Relaxed structures from a DFT study of the reaction N-H* + YCp3 → N-Y(C5H5)2* + CpH (first ligand exchange) on β-Si3N4(0001) with 6.0 NH2 and 6.0 NH per nm²

They can include metastable forms, forms that only their symmetry keeps from distorting, and reference structures, such as a clean host or a free molecule. Many lattices were held, and may come from another functional. Learned potentials proposed many of the starting structures, and made any amorphous part.

A slab (10 C, 54 H, 69 N, 45 Si and 1 Y atoms), relaxed in r2SCAN+rVV10 with the first 60 atoms held:
179
Lattice="13.1581 0 0 -6.5791 11.3953 0 0 0 27.5" pbc="T T F"
H 10.907 0.976 6
H 6.859 1.361 6
H 1.971 1.461 6
H 4.328 4.775 6
H 0.28 5.159 6
H 8.55 5.26 6
H -2.251 8.573 6
H 6.859 8.958 6
H 1.971 9.058 6
H 4.546 1.866 6.36
H -0.657 2.727 6.36
H 9.269 3.005 6.359
H -2.033 5.664 6.36
H 5.922 6.525 6.36
H 2.689 6.803 6.359
H 4.546 9.463 6.36
H -0.657 10.323 6.36
H -3.89 10.602 6.359
N 8.772 0 7.197
Si 10.487 0.212 7.197
Si 7.731 1.379 7.197
Si 1.52 2.207 7.197
N -0.203 2.392 7.197
N 4.609 2.426 7.197
N 8.752 2.779 7.197
N 2.193 3.798 7.197
Si 3.908 4.011 7.197
Si 1.152 5.177 7.197
Si 8.099 6.006 7.197
N -1.97 6.225 7.197
N 6.376 6.191 7.197
N 2.173 6.577 7.197
N -4.386 7.597 7.197
Si -2.672 7.809 7.197
Si 7.731 8.975 7.197
Si 1.52 9.804 7.197
N -0.203 9.989 7.197
N 4.609 10.023 7.197
N -4.406 10.375 7.197
N 4.386 0 8.649
N 10.985 1.02 8.649
N 1.97 1.372 8.649
N 6.783 1.406 8.649
Si 5.059 1.591 8.649
Si -1.152 2.42 8.649
Si 9.251 3.586 8.649
N -2.193 3.799 8.649
N 4.406 4.818 8.649
N 0.203 5.205 8.649
N 8.549 5.171 8.649
Si -1.52 5.389 8.649
Si 5.427 6.218 8.649
Si 2.672 7.384 8.649
N 4.386 7.597 8.649
N -2.173 8.617 8.649
N 1.97 8.969 8.649
N 6.782 9.003 8.649
Si 5.059 9.188 8.649
Si -1.152 10.017 8.649
Si -3.908 11.183 8.649
Si 10.493 0.199 10.1
Si 7.739 1.388 10.101
Si 1.506 2.208 10.1
N -0.217 2.391 10.09
N 4.615 2.412 10.09
N 8.76 2.791 10.093
N 2.193 3.8 10.134
Si 3.914 3.997 10.1
Si 1.16 5.192 10.099
Si 8.086 6.006 10.102
N -1.964 6.212 10.092
N 6.361 6.192 10.094
N 2.18 6.594 10.095
N -4.387 7.597 10.136
Si -2.664 7.799 10.103
Si 7.736 8.987 10.102
Si 1.507 9.8 10.117
N -0.218 9.987 10.095
N 4.615 10.007 10.094
N -4.401 10.387 10.093
N 2.194 11.393 10.136
Si 5.073 1.579 11.545
Si -1.162 2.407 11.549
N 0.214 5.225 11.549
N 10.999 0.997 11.553
N 1.952 1.371 11.552
N 6.793 1.424 11.551
Si 9.247 3.599 11.555
N -2.192 3.797 11.641
N 4.417 4.797 11.554
N 8.528 5.172 11.556
Si -1.507 5.384 11.551
Si 5.415 6.208 11.552
Si 2.658 7.407 11.559
N 4.38 7.593 11.648
N -2.164 8.598 11.558
N 1.941 8.976 11.585
N 6.79 9.02 11.558
Si 5.067 9.18 11.555
Si -1.156 10.005 11.559
Si -3.91 11.195 11.552
N -2.194 11.39 11.638
N -0.147 2.44 12.921
N 4.535 2.434 12.92
N 8.765 2.717 12.935
N -2.032 6.245 12.931
N 6.423 6.231 12.933
N 2.19 6.5 12.937
N -0.162 10.037 12.944
N 4.539 10.036 12.938
N -4.4 10.318 12.937
Si 10.472 0.226 13.015
Si 7.72 1.362 13.016
Si 1.542 2.207 13.012
Si 3.901 4.014 13.009
Si 1.141 5.148 13.008
Si 8.116 6.008 13.017
Si -2.682 7.823 13.018
Si 7.723 8.96 13.016
Si 1.531 9.799 13.09
N 8.772 0.007 13.197
N 2.198 3.796 13.187
N -4.388 7.599 13.188
H 4.103 1.8 13.594
H 9.531 2.659 13.609
H -0.471 3.149 13.583
H -2.466 5.61 13.604
H 2.98 6.419 13.58
H 6.084 6.911 13.615
H 4.101 9.402 13.607
H -3.637 10.265 13.614
H -0.513 10.712 13.625
H 1.801 7.966 14.308
N 10.992 1.14 14.382
N 6.674 1.342 14.391
N 2.094 1.371 14.42
H 11.971 1.399 14.381
H 5.981 2.08 14.406
N 4.392 4.894 14.416
N 0.102 5.054 14.381
N 8.672 5.169 14.421
N -2.227 8.716 14.427
N 6.713 8.911 14.427
H 1.789 0.414 14.54
H 8.383 4.207 14.536
H 5.382 5.105 14.47
H -0.587 5.786 14.493
H -1.242 8.93 14.53
N 1.966 8.958 14.523
H 6.057 9.679 14.514
H 10.706 0.793 15.285
H 7.131 1.263 15.288
H 2.015 1.9 15.279
H 4.061 4.49 15.284
H 0.544 4.806 15.254
H 8.595 5.69 15.285
H -2.626 8.365 15.288
H 7.239 8.781 15.283
H 2.428 5.94 15.584
H 8.875 0.665 15.766
C 2.29 6.348 16.573
C 8.839 0.209 16.743
Y 2.241 8.975 16.7
H 0.077 6.547 16.758
H 0.071 11.361 17.096
C 1.061 6.68 17.189
H 10.998 0.006 17.288
H 4.39 6.55 17.284
C 1.09 11.215 17.436
C 3.331 6.69 17.468
C 3.376 11.225 17.526
C 1.344 7.217 18.469
C 2.746 7.216 18.644
C 1.485 10.611 18.654
C 2.895 10.614 18.709
H 0.614 7.544 19.197
H 0.821 10.22 19.414
H 3.276 7.557 19.523
H 3.502 10.234 19.519
